Crystal & Space group & Method & Remark & Result \\
\hline
monoclinic V₂BeO₆ & C2 & r2SCAN+rVV10 & - & magnetization M 0.00 μB per atom \\
MoTc2PH2 & P-6m2 & linear response in PBEsol & - & electron-phonon coupling strength 0.45 \\
rhombohedral NiLaO₃ & - & r2SCAN meta-GGA & - & enthalpy of formation -2.49 eV atom⁻¹ \\
monoclinic SiICl & C2/m & r2SCAN+rVV10 with independent particles and HSE06's gap, where absorption reaches 1 per μm & by direct transitions alone, 0.11 eV above the indirect gap & photon energy at which the absorption coefficient reaches 1 μm⁻¹ 2.15 eV \\